DFT results

An O atom (bonded to 1 In and 2 Zn; to 1 In and 3 Zn without the defect; 2.76 Å from the defect) at an O vacancy (charge +2; the missing O was bonded to 1 In, 1 Ga and 1 Zn; nearest metals Zn at 2.0 Å, In at 2.3 Å, Ga at 2.5 Å, Zn at 3.1 Å and In at 3.3 Å) in amorphous InGaZnO₄ quenched at 270 K/ps was studied in r2SCAN (remark: such values missed their lab check; a learned potential made the glass; the sign means little, as η is near 1), where its electric quadrupole coupling constant C_Q of the O-17 nucleus equals -5.39 MHz and its asymmetry parameter η of the electric field gradient tensor equals 1.